{"compound": "As₂Se₃ with an amorphous structure", "system": "reaction Se-Se + H2 → Se-H + H-Se of one molecule with one Se-Se bond, at one 2.36 Å bond picked as typical, with the attacked Se bonded to 1 Se and 1 As, and the leaving Se to 1 Se and 1 As at an angle of 108° to the bond, in the product", "method": "r²SCAN+rVV10", "remark": "a learned potential made the glass", "Bader effective charge of the Se being attacked [e]": -0.11, "Bader charge q(Se) of the leaving atom [e]": -0.15, "q_Bader(attacking H of the molecule) [e]": -0.04, "transferred-H Bader charge [e]": -0.04}